## aluminum nitride (AlN), Hf on the Al site neighboring Hf on the Al site, charge +1, spin 1/2, about Cs symmetry, nucleus: Al with 4 N at 1.87 to 1.91 Å, 3.08 Å from the atom with the most spin
DFT-HSE06 results
remark: the isotropic part lacks core polarization
smallest-magnitude principal value of the ²⁷Al hyperfine tensor: 0.45 MHz
²⁷Al principal hyperfine constant A$_{ii}$ (middle in magnitude): -11.2 MHz
aluminum-27 A-tensor principal value with the largest magnitude: -11.3 MHz